Computed values

At the HSE06 hybrid DFT level, Ga on Mo's site in free-standing monolayer 2H-MoTe2 (remark: such values missed their lab check) shows a (0/+) donor level above the valence band of 0.25 eV, a (0/+) donor level below the conduction band of 1.32 eV, a vacuum-referenced (+1/0) charge transition level of -4.97 eV, a (-/0) acceptor level above the valence band of 0.83 eV, a (-/0) acceptor level below the conduction band of 0.73 eV and a vacuum-referenced (0/-1) charge transition level of -4.38 eV.

At the HSE06 + a hydrogenic model with r2SCAN's band mass level, the Hf(Pb) defect in B1 lead selenide (remark: spin-orbit coupling matters here, and is left out; less sure for a partly filled d or f shell; this method missed its lab check) shows a (+/2+) double donor level above the valence band of 0.72 eV, a (+/2+) double donor level below the conduction band of 0.00 eV, a (0/+) donor level above the valence band of 0.72 eV and a (0/+) donor level below the conduction band of 0.00 eV.